Calculated properties

Q: What does PET-OMat-S (machine-learned potential) give for Zn4Hg4SeSTe6 (Cm)?
A: The G_Hill is 16.24 GPa, the VRH Young's modulus is 42.90 GPa, the highest phonon frequency at q = 0 for the cell used in the calculation is 239.5 cm^-1, the mixing enthalpy with respect to P3m1 Zn2Hg2SeTe3 and P3m1 Zn2Hg2STe3 is -0.427 meV/atom, the ν_VRH is 0.321 and the vL (polycrystal) is 3.087 km s⁻¹.